Zr2CoCuSn2 (P3m1), 119Sn Mössbauer spectrum | DFT (r2SCAN) | mean isomer shift δ with respect to CaSnO₃ or SnO₂ 1.52 mm/s